Computed values

| Formula | Space group | Case | Functional | Remark | Step energy per repeat unit along the edge [meV] | Step formation energy β per unit length [meV/Å] |
|---|---|---|---|---|---|---|
| hexagonal Ti | #194 | [1-100]-oriented open step edge on the (0001) face, stepped (11-27) face without reconstruction, monolayer steps, 5.1 Å terrace width, two alternating step edges averaged | RPBE on rescaled PBEsol geometries | the same calculation in r2SCAN+rVV10 missed its lab check | 494 | 96.2 |